DFT-PBEsol gives Ag2Cu5 in R-3m (remark: without LO-TO splitting) a highest optical phonon frequency at Γ of 256 cm^-1.

DFT-r2SCAN gives RaCrF6 in R-3m an E_form of -3.33 eV atom⁻¹.

DFT (LDA) gives TlIF6 in R-3m a computed minimum direct energy gap of 3.591 eV.

SOGGA predicts that RhCo7 in Fm-3m (+3% biaxial strain in the (001) plane) has a magnetic moment per atom of 1.57 μ_B/atom.

DFT-PBEsol gives MoFe3 in P6_3/mmc an E_form of -0.01 eV atom⁻¹.

DFT-PBEsol predicts that Mg7S5Se2 in R-3m has an orientationally averaged effective hole mass (harmonic average) of 0.521 m_0.

WC predicts that PtAuF4 in C2/m has a density of states within about 0.2 eV of the Fermi energy of 0.864 states/eV per atom.

PBEsol+DMFT gives Fe6GaGe in P-6m2 a largest long-lived d-shell local moment in the paramagnetic state of 1.638 μ_B, a largest equal-time local magnetic moment of any d shell of 2.268 μ_B and a quasiparticle mass renormalisation of 4.216.

DFT-PBEsol gives Co2RhNi2Al5 in Amm2 a density of states within about 0.2 eV of the Fermi energy of 0.523 states/eV per atom.

HSE06@PBE predicts that GeSi5 in P-3m1 (+2% uniaxial strain along [0001]) has a computed minimum direct energy gap of 1.818 eV.

DFT-HSE06 predicts that LiCd2GaS4 in I-4 (+4.5% biaxial strain in the (001) plane) has a computed band-gap energy of 2.65 eV.

rVV10 predicts that C14H12N2S4 in P-1 (remark: doubtful) has a lattice constant a of 4.443 Å.

PET-MAD-S 1.6 (machine-learned potential) gives Zr4NbCN4 in R3m (+1.2% biaxial strain in the (0001) plane) a strain-induced change in total energy of 4.202 meV per atom and an avg. in-plane stress (+ = tension) of 4.669 GPa.

rVV10 gives C4H8I4Sn in P-42_1c (+1% biaxial strain in the (110) plane) a computed band-gap energy of 2.70 eV.

PET-OMat-S (machine-learned potential) gives CeCuHf2N4 in Cmcm a cell volume per atom of 12.3 Å³ per atom.

DFT-r2SCAN predicts that Ta2GaSi in P6_3/mmc has a density of states within about 0.2 eV of the Fermi energy of 0.529 states/eV per atom.